Calculated properties

pristine Ru(0001), surface Ru atom (bonded to 9 Ru, and to Ru of the adsorbate; level with the adsorbate-free surface's top heavy atom; one of 2 alike) beside reacted (benzene)(1,3-cyclohexadiene)ruthenium (split into C12H13Ru (on Ru) and H (on Ru)), coverage 0.99 per nm² by r2SCAN+rVV10 (remark: other products may be lower) → d_min(Ru–Ru) 2.57 angstrom, maximum Ru–Ru bond length 2.75 angstrom, d(Ru–Ru) to the adsorbate 2.92 angstrom